- ZnIn₂Te₄ (I4̄2m): r2SCAN+rVV10 distance to the next valence band 0.00 eV
- Sc₂Se₃ (Immm): DFT-r2SCAN distance to the next valence band 0.09 eV
- Ca4BiNSe (Cmcm): r2SCAN+rVV10 distance to the next valence band 0.00 eV
- ZrAs₂O₇ (Pnnm): DFT-r2SCAN distance to the next valence band 0.00 eV
- AgGaSiO4 (I-4): DFT-r2SCAN distance to the next valence band 0.46 eV
- Ag₃(PF₆)Cl₂ (C2/m): DFT-r2SCAN distance to the next valence band 0.13 eV
- KAcZn₂H₈ (P3̄): DFT-r2SCAN distance to the next valence band 0.00 eV
- monoclinic ZnMoO₄: DFT-r2SCAN distance to the next valence band 0.07 eV
- K₄NaCuO₂S (P4/mmm): r2SCAN+rVV10 distance to the next valence band 0.00 eV
- BaLa4Si3O13 (P63): DFT-r2SCAN distance to the next valence band 0.15 eV
- OsSbSe (P2₁/c): DFT-r2SCAN distance to the next valence band 0.00 eV
- Rb₂NaRhH₆ (P3̄m1): DFT-r2SCAN distance to the next valence band 0.00 eV
- K2ZnPd2O6 (C2/m): DFT-r2SCAN distance to the next valence band 0.00 eV
- C₁₀H₁₀Cl₆N₂O₂U (P1̄): r2SCAN+rVV10 distance to the next valence band 0.14 eV
- LaInGeS₄ (P2₁): r2SCAN+rVV10 distance to the next valence band 0.06 eV
- Pb₃Si₂O₇ (R3̄c): DFT-r2SCAN distance to the next valence band 0.00 eV
- C₁₁H₁₈N₈O₃ (Pmn2₁): r2SCAN+rVV10 distance to the next valence band 0.00 eV
- SmBr₂F (R3m): r2SCAN+rVV10 distance to the next valence band 0.12 eV
- Ba₂InGaSe₅ (Cmc2₁): r2SCAN+rVV10 distance to the next valence band 0.04 eV
- Li₂ZnCl₄ (Fd3̄m): DFT-r2SCAN distance to the next valence band 0.00 eV
- P4O9 (R-3c): r2SCAN+rVV10 distance to the next valence band 0.11 eV
- C₆H₁₆I₂N₂Pt (C2/c): r2SCAN+rVV10 distance to the next valence band 0.00 eV
- NaLiInF5 (C2/c): DFT-r2SCAN distance to the next valence band 0.00 eV
- Ag₂AtF·H₂O (P2₁): r2SCAN+rVV10 distance to the next valence band 0.33 eV
- K₂Mo₂O₇ (C2/m): DFT-r2SCAN distance to the next valence band 0.00 eV
- NaNd(SO4)2·H2O (P3121): DFT-r2SCAN distance to the next valence band 0.00 eV
- Li₃Tl₃ZnBr₈ (R3̄m): r2SCAN+rVV10 distance to the next valence band 0.58 eV
- La3As2O7Cl (P42/mnm): DFT-r2SCAN distance to the next valence band 0.29 eV
- Ag2PdPt3S8 (P2/m): DFT-r2SCAN distance to the next valence band 0.43 eV
- C₂₀H₁₉Br (Pc): r2SCAN+rVV10 distance to the next valence band 0.00 eV
- Rb2CuBr5 (I4mm): r2SCAN+rVV10 distance to the next valence band 0.08 eV
- SrAu2S4 (I41/a): DFT-r2SCAN distance to the next valence band 0.16 eV